When SiO₂ in Ima2 (at 4 gigapascals) is calculated with DFT (PBEsol), the longest center-to-vertex distance in the O coordination polyhedron is 1.624 angstrom and the dilatation ΔV/V is -12.24 %. When Nb₂O₅ in Cmmm (uniaxially strained by +1.6% along [100]) is calculated with DFT (PBEsol), the longest center-to-vertex distance in the O coordination polyhedron is 2.194 angstrom and the average transverse strain is -0.471 %.